Calculated properties

According to r2SCAN+rVV10, Cl4 Cs1 Cu1 Hg1 (space group P21/m) has a Cs-site Vzz of 2.26 ×10²¹ V/m².

At the r2SCAN+rVV10 level, Ag2 Au1 Fr1 S2 (space group C2/m) shows an Au-site Vzz of -50.2 ×10²¹ V/m² and an EFG asymmetry parameter η at the Au site of 0.07.

At the r2SCAN level, La3 Mg4 Zn4 (space group Immm) shows a Mg-site Vzz of -0.78 ×10²¹ V/m², an EFG asymmetry parameter η at the Mg site of 0.15, a magnitude of CQ(Mg) of 3.74 MHz and a highest nuclear quadrupole resonance frequency of magnesium of 1.12 MHz.

According to r2SCAN, Ir1 La4 Ni1 (space group C2/m) has a Ni-site Vzz of -1.42 ×10²¹ V/m², an EFG asymmetry parameter η at the Ni site of 0.23, a magnitude of CQ(Ni) of 5.57 MHz, a highest nuclear quadrupole resonance frequency of nickel of 2.81 MHz, an Ir-site Vzz of -8.86 ×10²¹ V/m² and an EFG asymmetry parameter η at the Ir site of 0.34.

At the r2SCAN level, La1 Ni1 Pt1 Sb2 (space group P4/nmm) shows a Pt-site Vzz of -7.27 ×10²¹ V/m² and an EFG asymmetry parameter η at the Pt site of 0.00.

According to r2SCAN, Mg1 Pt1 Sr1 (space group P4/nmm) has a Pt-site Vzz of -7.57 ×10²¹ V/m² and an EFG asymmetry parameter η at the Pt site of 0.00.

According to r2SCAN, Au1 Y1 Zn4 (space group Cmcm) has an Au-site Vzz of -18.3 ×10²¹ V/m², an EFG asymmetry parameter η at the Au site of 0.39, a magnitude of CQ(Au) of 243 MHz and a highest nuclear quadrupole resonance frequency of gold of 124 MHz.

According to r2SCAN, MnPt6Au (space group P4/mmm) has an Au-site Vzz of 3.07 ×10²¹ V/m² and an EFG asymmetry parameter η at the Au site of 0.00.

At the r2SCAN level, YPt2Ge2 (space group C2/m) shows a Pt-site Vzz of 4.33 ×10²¹ V/m² and an EFG asymmetry parameter η at the Pt site of 0.04.

According to r2SCAN+rVV10, Au2 Pd1 Sb6 (space group P-31m) has an Au-site Vzz of -2.56 ×10²¹ V/m² and an EFG asymmetry parameter η at the Au site of 0.00.

According to r2SCAN, In3 Ir2 Y1 Zr2 (space group Amm2) has an Ir-site Vzz of 28.5 ×10²¹ V/m², an EFG asymmetry parameter η at the Ir site of 0.13, a magnitude of CQ(Ir) of 562 MHz and a highest nuclear quadrupole resonance frequency of iridium of 282 MHz.

At the r2SCAN+rVV10 level, Cl5 Hg1 K1 Mg1 (space group C2/c) shows a Hg-site Vzz of 12.2 ×10²¹ V/m², an EFG asymmetry parameter η at the Hg site of 0.66, a magnitude of CQ(Hg) of 114 MHz and a highest nuclear quadrupole resonance frequency of mercury of 61.2 MHz.

At the r2SCAN level, Mg3Rh2Au (space group Cmmm) shows an Au-site Vzz of 28.0 ×10²¹ V/m², an EFG asymmetry parameter η at the Au site of 0.10, a magnitude of CQ(Au) of 370 MHz and a highest nuclear quadrupole resonance frequency of gold of 185 MHz.

According to r2SCAN, Ir1 Mg6 Zn1 (space group I4/mmm) has an Ir-site Vzz of -6.27 ×10²¹ V/m², an EFG asymmetry parameter η at the Ir site of 0.00, a magnitude of CQ(Ir) of 124 MHz and a highest nuclear quadrupole resonance frequency of iridium of 61.8 MHz.

According to r2SCAN+rVV10, Be1 Br10 Y6 (space group P-1) has a Be-site Vzz of -0.05 ×10²¹ V/m², an EFG asymmetry parameter η at the Be site of 0.50, a magnitude of CQ(Be) of 0.070 MHz and a highest nuclear quadrupole resonance frequency of beryllium of 0.036 MHz.

According to r2SCAN, Au2 In1 Mg2 Sr1 (space group P-3m1) has an Au-site Vzz of 7.66 ×10²¹ V/m², an EFG asymmetry parameter η at the Au site of 0.00, a magnitude of CQ(Au) of 101 MHz and a highest nuclear quadrupole resonance frequency of gold of 50.7 MHz.

At the r2SCAN level, Al1 Au1 Ca1 (space group Pnma) shows an Au-site Vzz of 23.6 ×10²¹ V/m² and an EFG asymmetry parameter η at the Au site of 0.27.

According to r2SCAN, Ir2 Ta3 V3 (space group R32) has an Ir-site Vzz of 0.44 ×10²¹ V/m², an EFG asymmetry parameter η at the Ir site of 0.00, a magnitude of CQ(Ir) of 8.73 MHz and a highest nuclear quadrupole resonance frequency of iridium of 4.36 MHz.

At the r2SCAN level, La2Pt6Si (space group C2/m) shows a La-site Vzz of 2.23 ×10²¹ V/m², an EFG asymmetry parameter η at the La site of 0.57, a magnitude of CQ(La) of 11.1 MHz and a highest nuclear quadrupole resonance frequency of lanthanum of 2.30 MHz.

According to r2SCAN+rVV10, Rb4HgS3 (space group Cc) has a Hg-site Vzz of 64.7 ×10²¹ V/m², an EFG asymmetry parameter η at the Hg site of 0.05, a magnitude of CQ(Hg) of 605 MHz and a highest nuclear quadrupole resonance frequency of mercury of 303 MHz.

According to r2SCAN, Sr2IrPt3Sb4 (space group P-4m2) has an Ir-site Vzz of -1.06 ×10²¹ V/m² and an EFG asymmetry parameter η at the Ir site of 0.00.

At the r2SCAN level, Ag1 Au2 Ba1 Ga1 (space group I-4m2) shows an Au-site Vzz of -15.9 ×10²¹ V/m², an EFG asymmetry parameter η at the Au site of 0.50, a magnitude of CQ(Au) of 210 MHz and a highest nuclear quadrupole resonance frequency of gold of 109 MHz.

According to r2SCAN, Ba2 In1 Pt1 (space group Amm2) has a Pt-site Vzz of -14.4 ×10²¹ V/m² and an EFG asymmetry parameter η at the Pt site of 0.08.

At the r2SCAN level, ordered In0.5Al0.5O (space group R-3m) shows an Al-site Vzz of 1.26 ×10²¹ V/m².